Calculated properties

Fe3Pt2 (space group P-3m1) | MACE-MPA-0 (machine-learned potential) | shear modulus (Hill average): 22.65 GPa | Young's modulus (Hill average): 65.04 GPa | elastic constant C11: 216.7 GPa | elastic constant C12: 163.2 GPa | elastic constant C13: 112.6 GPa | elastic constant C33: 313.0 GPa
Pb<sub>3</sub>Be<sub>3</sub>S<sub>2</sub>Se<sub>4</sub> (space group Cm, monoclinic), -1.5% uniaxial deformation along [010] | PBEsol (remark: doubtful) | electron effective mass: 0.82 m_e